Simulation summary

Q: What does revTPSS give for Ti₂TaZrSi₄ in Pmm2 (remark: doubtful)?
A: The D(E) averaged from about 0.2 eV below to about 0.2 eV above EF is 0.550 states/eV per atom.

Task: estimate the DFT (PBE) result for Ta₆CAsN₄ in Pm.
Answer: D(E) averaged from about 0.4 eV below to about 0.4 eV above EF 0.209 states/eV per atom